DFT results

Within r2SCAN+rVV10, a surface Ge atom (bonded to 3 Ge, and to N of the adsorbate; 0.6 Å below the adsorbate-free surface's top heavy atom) beside the adsorbed product of the step Hf(NMe2)3* → Hf(NMe2)2* + NMe2* (earlier: Hf(NMe2)4 dissociates at its bond to NMe2) on bare Ge(100), with buckled dimers (p(2×2)) (coverage 0.78 per nm²) (remark: the product may have lower forms) is found to have a length of the shortest germanium–germanium bond of 2.51 Å, a longest Ge–Ge bond length of 2.55 Å and a germanium–nitrogen bond distance to the adsorbate of 2.24 Å.